{"compound": "Co2 Pd1", "space_group": "I4/mmm", "method": "r²SCAN", "mean E_vac for a set of vacancies [eV]": 1.38}
{"compound": "Hf4PdCu", "space_group": "Cmmm", "system": "(010) surface", "method": "RPA, on RPBE's structures", "RPA adsorption energy of CO [eV]": -2.70}
{"compound": "Al1 P1 S1 Zn1", "space_group": "Pmn2_1", "method": "r2SCAN+rVV10", "mass per unit volume [g/cm^3]": 3.25, "E_hull (compound itself excluded from the hull) [meV atom⁻¹]": -6, "cohesion energy [eV per atom]": 3.87}
{"compound": "SrCa2Ti2O7", "space_group": "I4/mmm", "method": "HSE06", "formation enthalpy [eV per atom]": -3.21}
{"compound": "Hf1 Mg1 N2", "space_group": "I4_1/amd", "method": "r2SCANh", "calculated lowest direct bandgap [eV]": 1.81, "mass per unit volume [g/cm^3]": 8.62, "E_hull (compound itself excluded from the hull) [meV atom⁻¹]": -169}
{"compound": "Sb4 Se1 Te5", "space_group": "Cm", "method": "r2SCAN+rVV10", "formation enthalpy [eV per atom]": -0.15}
{"compound": "MgHg2Cd2Te5", "space_group": "I-4m2", "method": "HSEsol", "calculated lowest direct bandgap [eV]": 1.01, "calculated band-gap energy (incl. SOC) [eV]": 0.72, "mass per unit volume [g/cm^3]": 6.33, "E_hull (compound itself excluded from the hull) [meV atom⁻¹]": 3}
{"compound": "Cs1 Cu1 Gd2 S4", "space_group": "Cmcm", "method": "r²SCAN", "formation enthalpy [eV per atom]": -1.88}
{"compound": "AgAlP2Se6", "space_group": "C2", "method": "an optimally tuned hybrid (PBE-based, with a spin-orbit correction)", "calculated difference between the minimum direct gap and the fundamental gap with the optimally tuned hybrid functional [eV]": 0.36}
{"compound": "C1 P1 V3", "space_group": "Cmcm", "method": "r²SCAN", "shear elastic modulus [GPa]": 127, "E-modulus [GPa]": 323}
{"compound": "Nb1 Te5", "space_group": "Cmcm", "method": "optB86b-vdW", "formation enthalpy [eV per atom]": -0.21}
{"compound": "cubic tin telluride(1 0 0) surface", "method": "r2SCAN+rVV10", "ionization potential (IP) [eV]": 4.15}
{"compound": "Ag24 P1 S32 Sb7(0 1 0) surface", "space_group": "Cm", "method": "r²SCAN", "remark": "perhaps lowered by a distortion", "specific surface energy [J m⁻²]": 0.39}
{"compound": "Al2 Hf6 Ni1", "space_group": "P-62m", "method": "r²SCAN", "elongation of the equilibrium crystal habit": 1, "equilibrium crystal shape (ECS) flatness": 1, "proportion of the equilibrium particle surface occupied by the dominant facet type [%]": 45, "weighted surface energy γ̄ (Wulff shape) [J m⁻²]": 2.05, "E_form (5 nm NP) [eV per atom]": -0.057, "sphericity of the Wulff shape": 0.96}
{"compound": "Zr2Cu", "space_group": "C2/m", "system": "(111) surface", "method": "r²SCAN", "work function Φ [eV]": 3.87}
{"compound": "Sc4 Se1 Te4(3 1 -2) surface", "space_group": "C2/m", "method": "r2SCAN+rVV10", "work function Φ [eV]": 3.82}